DFT results

| Crystal | Space group | Case | Theory | Remark | Result |
|---|---|---|---|---|---|
| a-InGaO (In:Ga = 1:1) | - | O atom (bonded to 1 In and 2 Ga at 1.82 to 2.07 Å), quenched, defect-free, sample ID 5 | HSE06 on r2SCAN geometries | such values missed their lab check; a learned potential made the glass | NQCC C_Q for ¹⁷O 5.05 MHz |
| a-GaZnO (Ga:Zn = 1:2) | - | O atom (bonded to 1 Ga and 3 Zn; 2.84 Å from the defect) at an O vacancy with one H 2.4 Å away (charge -1; as H on metal; the missing O was bonded to 1 Ga and 3 Zn; the metals nearest to the vacant site are Zn at 1.6 Å, Ga at 1.8 Å, Zn at 2.0 Å, Zn at 2.5 Å and Zn at 3.5 Å) | DFT-r2SCAN | such values missed their lab check; a learned potential made the glass; metals trap two of the electrons, and in HSE06 such forms are almost never as stable as charge +1 | NQCC C_Q for ¹⁷O 3.41 MHz; EFG asymmetry parameter η 0.20 |
| bare Rh(111) surface | - | ordered monolayer of the carboxylic acid C13H23F3O2 (R-COOH → RCOO* + ½ H2, R = 12,12,12-trifluorododecyl) | r2SCAN+rVV10 on rev-vdW-DF2 geometries | this kind of calculation missed its lab check | most favourable monolayer density in terms of energy per molecule (of 3.22, 4.02 and 4.6) 4.02 molecules/nm² |
| gas-phase dissociative ionization e⁻ + Ge(OH)(iPr-amd) → Ge(iPr-amd)⁺ + OH + 2 e⁻ | - | iPr-amd: N,N'-diisopropylacetamidinato | PBE0-D3(BJ)//ωB97X-D3(BJ) | not checked against measurements | reaction threshold energy from thermochemistry at 0 K 9.55 eV |
| TiN(100) (clean surface) | - | Si atom (bonded to C and 3 Cl, and to N of the surface) of intact adsorbed SiMeCl3, adsorbate coverage of 0.86 per nm² | PBEsol ΔSCF on r2SCAN+rVV10 geometries | its lab check passed, but had no case like this; at best metastable, as a reacted form is lower | Si 2p3/2 core-level binding energy (CLBE, Fermi-level reference, aligned to one measured peak) 102.24 eV |
| Al₇GaN₈ | Cm | point defect Ir_Ga, atomically ordered alloy | r2SCAN with HSE06 band edges | spin-orbit coupling matters here, and is left out; less sure for a partly filled d or f shell; the host's gap may be too narrow | ε(-/2-) − Ev 4.27 eV; Ec − ε(-/2-) 0.96 eV |
| pristine Si₀.₅Ge₀.₅(100) with buckled dimers in a p(2×2) arrangement | - | surface Si atom (bonded to Si and 2 Ge, and to Cl of the adsorbate; 0.7 Å below the adsorbate-free surface's top heavy atom) beside intact adsorbed HfCl4, adsorbate coverage of 0.82 per nm² | HSE06 ΔSCF on r2SCAN+rVV10 geometries | its lab check passed, but had no case like this; one random arrangement of the alloy | Si 2p3/2 core-level binding energy (CLBE, from the surface's pre-adsorption vacuum level, aligned to one measured peak) 104.97 eV; silicon 2p3/2 core-electron binding energy shift (ΔCEBE) from the same level in the substrate 0.74 eV |
| antiparallel bilayer of CdI2-type ZnBr2 on SnSe2 with its upper layer shifted 7/12 of the cell's long diagonal from AbC CbA stacking | - | lateral sites named A, B, C from below, anions in upper case, cations in lower case, layers strained to a common in-plane lattice, AbC AcB at 1/3 | r2SCAN+rVV10 | not checked against measurements | stacking energy with respect to AbC AcB 8.76 meV per unit cell; interlayer spacing d (between the facing atomic planes) 3.327 Å; change in electrostatic potential from the bottom vacuum to the top vacuum 86.3 mV |
| surface reaction Ni(CH₂CHCH₂)₂* + H* ⟶ Ni(CH₂CHCH₂)* + CH₃CHCH₂* over Si-terminated NiSi₂(111) with 7.8 nm⁻² of preadsorbed H | - | cell cross-section 1.15 nm^2 | RPBE//rev-vdW-DF2 | the layer rearranges into a higher form than its reference, and a lower one may exist; the barrier may be too low, as DFT didn't follow the whole path; DFT didn't follow the whole path | activation barrier from reactants adsorbed at infinite separation 0.16 eV |
| NiAl(110) (clean surface) | - | surface Al atom (bonded to 6 Ni and 3 Al, and to Cl of the adsorbate; 0.1 Å above the adsorbate-free surface's top heavy atom) beside intact adsorbed WOCl4, adsorbate coverage of 1.08 per nm² | r2SCAN ΔSCF on r2SCAN+rVV10 geometries | its lab check passed, but had no case like this; partly dissociated, with a bond stretched by over 18% | aluminum 2p3/2 core-electron binding energy shift (ΔCEBE) from the same level in the substrate 0.47 eV; Al 2p3/2 core-level shift excluding final-state screening, relative to the same line of the substrate 0.54 eV; final-state (screening) contribution to the Al 2p3/2 binding energy shift from the substrate line -0.07 eV |
| CNTi₂ | I4₁/amd | point defect Mn_Ti, atomically ordered alloy | PBEsol on r2SCAN geometries | not checked against measurements | heat of solution of manganese (references: bulk Mn and bulk Ti) 3.33 eV |
| In₂O₃ (amorphous) | - | In atom (bonded to 6 O at 2.06 to 2.47 Å), quenched, defect-free, sample ID 5 | DFT-r2SCAN | such values missed their lab check, which had only other elements; a learned potential made the glass | quadrupole coupling constant C_Q of ¹¹⁵In 271 MHz; EFG asymmetry parameter η 0.35 |
| protolytic elimination of CH₄ from Si(CH₃)₂(NH₂)₂ + NH₃ to form Si(CH₃)(NH₂)₃ in the gas phase | - | - | transition-state theory with Eckart tunneling on PBE0-D3(BJ)//ωB97X-D3(BJ) | the same calculation in ωB97M-V missed its lab check on rates | log₁₀[k∞(100 °C)/(cm³ molec⁻¹ s⁻¹)] -37.7; log₁₀[k∞(200 °C)/(cm³ molec⁻¹ s⁻¹)] -32.9; log₁₀[k∞(300 °C)/(cm³ molec⁻¹ s⁻¹)] -29.6; log₁₀[k∞(400 °C)/(cm³ molec⁻¹ s⁻¹)] -27.3 |
| titanium carbosilicide (Ti₃SiC₂) | P6₃/mmc | O diffusing interstitially, stable configuration: substitutional O on the C sublattice plus the ejected C atom | PBEsol on rescaled r2SCAN geometries | not checked against measurements; the lowest interstitial has a host atom off its site, which may take a high barrier to reach; reaching this path from the most stable site may cost more | 3D migration energy barrier Em without zero-point correction 5.09 eV; Em for 3D diffusion (incl. r2SCAN ZPE) 5.10 eV |
| gaseous IrCp(vtms) | - | name: (cyclopentadienyl)(vinyltrimethylsilane)iridium | ωB97X-D3(BJ) | - | min. Ir-C distance (centre to ligand) 2.088 Å; longest Ir(center)–C(ligand) distance 2.259 Å; Cp-Ir-vtms angle 142 degrees |
| FE Hf₀.₅Zr₀.₅O₂(111) (Pca2_1) between (111)-oriented iridium plates with no voltage across them | - | 6 cation planes thick, ordered alloy, fcc Ir strained to fit the film, abrupt single-domain model, polarization counted from cubic fluorite, with 1 O removed for each outermost cation at its top interface, polarized toward the top interface | RPBE on r2SCAN+rVV10 geometries | not checked against measurements; includes any change in the interface's reconstruction | uncorrected energy cost of removing oxygen from the stoichiometric interface, with O₂ at 0 K as reference 2.96 eV per O removed |
| Ni atom dissolved interstitially in amorphous Zr₂Al₂O₇ | - | q = 0, ensemble mean over amorphous models, lowest-energy site in each | DFT-r2SCAN | not checked against measurements; a learned potential made the glass; charge or spin leaves the guest in some cells | E_sol (ref. bulk Ni) 2.18 eV; solution energy relative to a free Ni atom -2.41 eV |
| antiparallel bilayer of boron phosphide midway between Ab Ba and Ab Cb stacking | - | stacking sequence read from the bottom up, capital letters denote anions | rev-vdW-DF2 | not checked against measurements | energy relative to Ab Ba stacking -19.73 meV per unit cell; interlayer spacing d (between the facing atomic planes) 3.776 Å |
| monoclinic zirconium(IV) oxide | - | Si_Zr–Si_Zr complex, charge -1, spin 1/2, about C1 symmetry, nucleus: Zr with 7 O at 2.02 to 2.29 Å, 3.26 Å from the atom with the most spin | PBEsol on HSE06 geometries | not checked against measurements; this charge is never the stable one | quadrupolar coupling constant of ⁹¹Zr 23.0 MHz |
| the reaction cyclo[CH2CH2CHCHCH]* → CpH* + H* on Al/Cu-terminated θ-CuAl2(101) | - | - | rev-vdW-DF2 | - | carbon-hydrogen distance in the activated complex (bond being broken) 1.80 Å; ν_imag of the transition state (magnitude, slab frozen) 823 1/cm; q_ads(TS), net Bader charge -0.64 e; change in forward activation energy on including zero-point energy -0.19 eV |
| magnesium monoxide (MgO) | Fm3̄m | point defect Oᵢ, total magnetization (μB): 1 for q = +1, 0 for q = 0 | DD-r2SCAN | - | mass-weighted displacement ΔQ between charge states +1 and 0 1.89 amu^½ Å; maximum atomic displacement between charge states +1 and 0 0.24 Å |
| hydrogenated amorphous silicon-carbon alloy (a-SiC:H) with 42 at.% H (model composition Si₄₀C₄₄H₆₀) | - | reaction Si-CH3 + H2S → Si-SH + CH4 of one molecule with one Si-CH3 bond, single typical site, bond length 1.89 Å, first shell of target Si: 4 C, of leaving C: 3 H and 1 Si, angles to the bond at C: 111°, 111°, 112° | rev-vdW-DF2 on r2SCAN+rVV10 geometries | barely checked against measurements; the glass is a bond-switching model; probably about 0.2 eV too low, to judge by coupled cluster on molecules | TS energy (relative to the isolated molecule and bare glass) 2.40 eV; activation energy Ea from the lowest-energy pre-reaction state at the bond 1.53 eV |
| bulk GaSb (F-43m) in which Cd substitutes for 6.25% of the Ga (N_Cd = 1.1×10²¹ cm⁻³) | - | neutral dopants in a periodic supercell, undoped r2SCAN+rVV10 lattice parameters | DFT-r2SCAN | the same calculation in HSE06 missed its lab check | SOC correction to m*_opt for the undoped host with rigid bands filled to the same hole density 29 % |
| bare cubic zinc-blende ZnS(110) | - | etch step SOCl2(g) → Cl (on 1 Zn) + SOCl (on 1 S) (SOCl2 breaking its S-Cl bond), 1.22 nm^2 surface supercell | HSE06-D3(BJ)//r2SCAN+rVV10 | not checked against measurements; the saddle may be that of another motion | activation energy Ea, referenced to the adsorbed state 0.33 eV; ETS − E_separated reactants -0.45 eV; reverse barrier 0.10 eV; overall activation barrier (maximum energy increase from any state to a subsequent one) 0.33 eV |